r2SCAN+rVV10 predicts that monoclinic AgRuSb<sub>6</sub> (C2/m) has an electrons per atom (filled shells, Sb 5p) of 3.3 and a band centre from the Fermi level (filled shells, Sb 5p) of -3.26 eV. r2SCAN meta-GGA gives hexagonal Hf<sub>4</sub>AuC<sub>2</sub>Bi (P-6m2) an electrons per atom (filled shells, Bi 6s) of 1.7, a band centre from the Fermi level (filled shells, Bi 6s) of -12.04 eV, an electrons per atom (filled shells, Bi 6p) of 3.4 and a band centre from the Fermi level (filled shells, Bi 6p) of -4.06 eV. r2SCAN+U predicts that monoclinic PuCaRa<sub>2</sub>O<sub>6</sub> (C2/m) has an electrons per atom (filled shells, Pu 6d) of 1.8, a band centre from the valence band top (filled shells, Pu 6d) of -3.62 eV, an electrons per atom (filled shells, Pu 5f) of 4.7, a band centre from the valence band top (filled shells, Pu 5f) of -2.18 eV, an electrons per atom (filled shells, O 2p) of 4.9 and a band centre from the valence band top (filled shells, O 2p) of -2.44 eV. r2SCAN meta-GGA predicts that tetragonal Cr<sub>2</sub>CaAs<sub>2</sub> (I4/mmm) has an electrons per atom (filled shells, Cr 3d) of 5.1, a band centre from the Fermi level (filled shells, Cr 3d) of -2.00 eV, an electrons per atom (filled shells, As 4s) of 1.7, a band centre from the Fermi level (filled shells, As 4s) of -11.42 eV, an electrons per atom (filled shells, As 4p) of 4.2 and a band centre from the Fermi level (filled shells, As 4p) of -3.48 eV. r2SCAN meta-GGA predicts that CuCo5Te8 (F-43m) has an electrons per atom (filled shells, Cu 3d) of 9.8, a band centre from the Fermi level (filled shells, Cu 3d) of -2.96 eV, an electrons per atom (filled shells, Co 3d) of 7.9, a band centre from the Fermi level (filled shells, Co 3d) of -1.87 eV, an electrons per atom (filled shells, Te 5s) of 1.8 and a band centre from the Fermi level (filled shells, Te 5s) of -11.77 eV. r2SCAN meta-GGA gives orthorhombic Pd<sub>2</sub>RhLa<sub>3</sub> (Cmmm) an electrons per atom (filled shells, Pd 4d) of 9.3 and a band centre from the Fermi level (filled shells, Pd 4d) of -3.29 eV. r2SCAN+U predicts that monoclinic Cu<sub>12</sub>Mo<sub>3</sub>O<sub>36</sub>S<sub>5</sub> (Pm) has an electrons per atom (filled shells, O 2p) of 4.9 and a band centre from the valence band top (filled shells, O 2p) of -3.12 eV. r2SCAN+U gives triclinic NiCr<sub>2</sub>Ti<sub>3</sub>P<sub>6</sub>O<sub>24</sub> (P1) an electrons per atom (filled shells, P 3p) of 1.0, a band centre from the valence band top (filled shells, P 3p) of -7.67 eV, an electrons per atom (filled shells, O 2p) of 5.0 and a band centre from the valence band top (filled shells, O 2p) of -5.46 eV. r2SCAN meta-GGA predicts that monoclinic VTiCrSe<sub>4</sub> (Cm) has an electrons per atom (filled shells, Cr 3d) of 4.8, a band centre from the valence band top (filled shells, Cr 3d) of -2.92 eV, an electrons per atom (filled shells, Ti 3d) of 2.7, a band centre from the valence band top (filled shells, Ti 3d) of -2.43 eV, an electrons per atom (filled shells, V 3d) of 3.8 and a band centre from the valence band top (filled shells, V 3d) of -1.67 eV. r2SCAN meta-GGA gives hexagonal Pd<sub>2</sub>FeZr<sub>6</sub> (P-62m) an electrons per atom (filled shells, Zr 4d) of 3.1, a band centre from the Fermi level (filled shells, Zr 4d) of -1.68 eV, an electrons per atom (filled shells, Fe 3d) of 7.0, a band centre from the Fermi level (filled shells, Fe 3d) of -1.87 eV, an electrons per atom (filled shells, Pd 4d) of 9.2 and a band centre from the Fermi level (filled shells, Pd 4d) of -3.62 eV. r2SCAN+rVV10 predicts that (NH4)2SrFe(CN)6·2H2O (C2/c) has an electrons per atom (filled shells, N 2p) of 3.9, a band centre from the valence band top (filled shells, N 2p) of -4.69 eV, an electrons per atom (filled shells, H 1s) of 0.4 and a band centre from the valence band top (filled shells, H 1s) of -8.53 eV. r2SCAN meta-GGA predicts that orthorhombic strontium carbide (SrC<sub>2</sub>) (Immm) has an electrons per atom (filled shells, C 2p) of 3.3 and a band centre from the valence band top (filled shells, C 2p) of -1.59 eV. r2SCAN meta-GGA gives rhombohedral GaAgCu<sub>2</sub>Sc<sub>4</sub> (R-3m) an electrons per atom (filled shells, Ga 4s) of 1.3, a band centre from the Fermi level (filled shells, Ga 4s) of -6.65 eV, an electrons per atom (filled shells, Ga 4p) of 2.9 and a band centre from the Fermi level (filled shells, Ga 4p) of -2.27 eV. r2SCAN meta-GGA gives Ta2CoIrSn2 (Pm) an electrons per atom (filled shells, Ta 5d) of 3.9, a band centre from the valence band top (filled shells, Ta 5d) of -2.08 eV, an electrons per atom (filled shells, Co 3d) of 8.0, a band centre from the valence band top (filled shells, Co 3d) of -1.54 eV, an electrons per atom (filled shells, Ir 5d) of 8.0 and a band centre from the valence band top (filled shells, Ir 5d) of -3.13 eV. r2SCAN meta-GGA predicts that Gd3VO7 (C2221) has an electrons per atom (filled shells, Gd 5d) of 1.2, a band centre from the valence band top (filled shells, Gd 5d) of -2.46 eV, an electrons per atom (filled shells, Gd 4f) of 7.1, a band centre from the valence band top (filled shells, Gd 4f) of -2.12 eV, an electrons per atom (filled shells, V 3d) of 2.8 and a band centre from the valence band top (filled shells, V 3d) of -3.79 eV. r2SCAN meta-GGA gives Sr4Ge3Si (Pmm2) an electrons per atom (filled shells, Ge 4s) of 1.6, a band centre from the Fermi level (filled shells, Ge 4s) of -8.54 eV, an electrons per atom (filled shells, Ge 4p) of 3.6, a band centre from the Fermi level (filled shells, Ge 4p) of -2.42 eV, an electrons per atom (filled shells, Si 3p) of 3.5 and a band centre from the Fermi level (filled shells, Si 3p) of -2.40 eV. r2SCAN+rVV10 predicts that monoclinic YTl<sub>3</sub>I<sub>6</sub> (C2) has an electrons per atom (filled shells, Tl 6s) of 2.0, a band centre from the valence band top (filled shells, Tl 6s) of -4.05 eV, an electrons per atom (filled shells, Tl 6p) of 1.0, an electrons per atom (filled shells, Y 4d) of 1.8, an electrons per atom (filled shells, I 5p) of 5.3 and a band centre from the valence band top (filled shells, I 5p) of -1.69 eV. r2SCAN meta-GGA gives hexagonal Mn<sub>6</sub>ScP<sub>4</sub> (P-6m2) an electrons per atom (filled shells, Sc 3d) of 2.0, a band centre from the Fermi level (filled shells, Sc 3d) of -2.90 eV, an electrons per atom (filled shells, Mn 3d) of 5.9, a band centre from the Fermi level (filled shells, Mn 3d) of -2.54 eV, an electrons per atom (filled shells, P 3p) of 3.9 and a band centre from the Fermi level (filled shells, P 3p) of -4.91 eV. r2SCAN+U predicts that triclinic BaCuSe<sub>2</sub>O<sub>8</sub> (P-1) has an electrons per atom (filled shells, O 2p) of 4.9 and a band centre from the valence band top (filled shells, O 2p) of -2.56 eV. r2SCAN meta-GGA predicts that Zn(OH)F (Pnma) has an electrons per atom (filled shells, Zn 3d) of 10, a band centre from the valence band top (filled shells, Zn 3d) of -3.87 eV, an electrons per atom (filled shells, O 2p) of 5.3, a band centre from the valence band top (filled shells, O 2p) of -3.15 eV, an electrons per atom (filled shells, H 1s) of 0.3 and a band centre from the valence band top (filled shells, H 1s) of -6.13 eV. r2SCAN+rVV10 gives La8InBi5 (I-4) an electrons per atom (filled shells, La 5d) of 2.1, a band centre from the Fermi level (filled shells, La 5d) of -1.90 eV, an electrons per atom (filled shells, La 4f) of 0.1, a band centre from the Fermi level (filled shells, La 4f) of -1.50 eV, an electrons per atom (filled shells, In 5s) of 1.2 and a band centre from the Fermi level (filled shells, In 5s) of -5.24 eV. r2SCAN meta-GGA predicts that orthorhombic FeVGe (Ima2) has an electrons per atom (filled shells, Ge 4p) of 3.2 and a band centre from the Fermi level (filled shells, Ge 4p) of -4.08 eV. r2SCAN+rVV10 gives triclinic XeTe<sub>4</sub>O<sub>4</sub>F<sub>20</sub> (P-1) an electrons per atom (filled shells, O 2p) of 4.8, a band centre from the valence band top (filled shells, O 2p) of -1.88 eV, an electrons per atom (filled shells, F 2p) of 5.5 and a band centre from the valence band top (filled shells, F 2p) of -2.95 eV. r2SCAN meta-GGA gives monoclinic IrGaCa<sub>2</sub>O<sub>6</sub> (P2<sub>1</sub>/c) an electrons per atom (filled shells, O 2p) of 5.1 and a band centre from the valence band top (filled shells, O 2p) of -3.58 eV.